Calculated properties

formula, system, theory, remark, result
oxygen vacancy (V_O) close to the interface between amorphous HfO₂ and amorphous Al₂O₃, 5.5 Å from interface 1 on the amorphous HfO₂ side, HISS, one site in one model; shallow levels aren't counted; a lower structure may be missing, stable charge with the Fermi level at the VBM of amorphous HfO2 2 e; stable charge with the Fermi level at the CBM of amorphous HfO2 0.00 e
"amorphous mixed oxide of indium, gallium and zinc in the atomic proportions 1:4:1", "Ga atom (bonded to 4 O at 1.83 to 1.87 Å) (the highest in coupling of 3 such), non-defective cell, melt-quench realization 6", HSE06 on r2SCAN geometries, "such values missed their lab check; a learned potential made the glass; the sign means little, as η is near 1", quadrupole coupling C_Q of ⁷¹Ga 9.4 MHz